Calculated properties

When an O atom (bonded to 4 In; 3.52 Å from the defect) at an O vacancy holding two H (charge 0; as two H on metals; the missing O was bonded to 2 In and 2 Zn; nearest metals In at 1.9 Å, In at 2.2 Å, Zn at 2.3 Å, Zn at 2.3 Å and Ga at 3.4 Å) in amorphous InGaZnO₄ with a low mass density of 5.24 g cm⁻³ is calculated with DFT-r2SCAN (remark: not checked against measurements; a learned potential made the glass; with the core hole its sign may differ), the initial-state O 1s core-level shift (CLS) from the mean O binding energy in the defect-free film is -0.27 eV and the O 1s BE shift (initial state only, same atom, defective minus pristine) is 0.03 eV.